Σ5(210) grain boundary of Mo doped interstitially with O at site 2 by DFT-r2SCAN → segregation energy per defect -2.42 eV, excess volume 0.507 Å